DFT results

- Al<sub>2</sub>Cu<sub>3</sub>Au<sub>2</sub>, (001) thin film, about 13 Å thick (on the ordered crystal's own axes), with Si for the outermost Al: DFT-PBEsol mean density of states in a window of roughly ±0.2 eV centred on E<sub>F</sub> 0.413 states/eV per atom